First-principles data

Calculations on the reaction Ru(Me-amd)2(CO)2* → Ru(Me-amd)(CO)2* + Me-amd* on Ru(0001) precovered with 5.0 H per nm² (1.59 nm² cell, Me-amd: N,N'-dimethylacetamidinate) with r2SCAN+rVV10//rev-vdW-DF2 (remark: the same calculation in rev-vdW-DF2 missed its lab check on clean surfaces' barriers; the search may have missed a lower arrangement of the layer; DFT didn't follow the whole path; the clean surface's value is doubtful) yield a transition-state destabilization relative to the clean surface, both energies referenced to the gas (positive = less stable) of 0.08 eV. Calculations on the reaction Mo(CH2CHCH2)Cp(CO)2* → MoCp(CO)2* + CH2CHCH2* on Mo(110) precovered with 1.1 (Cp) per nm² (1.75 nm² cell) with rev-vdW-DF2 (remark: this method missed its lab check on clean surfaces' barriers; the saddle has no imaginary mode on a rigid slab; the clean surface's value is doubtful) yield a transition-state destabilization relative to the clean surface, both energies referenced to the gas (positive = less stable) of 0.00 eV. Calculations on C₂H₂(ads) → 2 CH(ads) on Ir(111) with 16.5 preadsorbed Si atoms per nm² (1.03 nm² surface supercell) with r2SCAN+rVV10//rev-vdW-DF2 (remark: the same calculation in rev-vdW-DF2 missed its lab check on clean surfaces' barriers; the layer has a lower arrangement that the search missed; the surface itself rearranges; the layer is metastable; the clean surface's value is doubtful) yield a transition-state destabilization relative to the clean surface, both energies referenced to the gas (positive = less stable) of 0.96 eV. Calculations on O₂_ads → 2 O_ads on Rh(111) (preadsorbed acac, 1.9 nm⁻²) (1.57 nm² cell, acac: acetylacetonate) with rev-vdW-DF2 (remark: this method missed its lab check on clean surfaces' barriers; the clean surface's value is doubtful; the clean surface's cell may differ in width) yield a transition-state destabilization relative to the clean surface, both energies referenced to the gas (positive = less stable) of -0.11 eV. With RPBE//rev-vdW-DF2, we obtain for the reaction Al(CH3)3* → Al(CH3)2* + CH3* on Al-terminated θ-CuAl2(001) precovered with 2.2 dmap per nm² (1.83 nm² cell, dmap: 1-dimethylamino-2-propoxide) (remark: the surface itself rearranges; the layer rearranges into a higher form than its reference, and a lower one may exist; getting through the layer probably has a higher barrier; it binds differently on the clean surface; the clean surface's cell may differ in width) a transition-state destabilization relative to the clean surface, both energies referenced to the gas (positive = less stable) of 0.96 eV.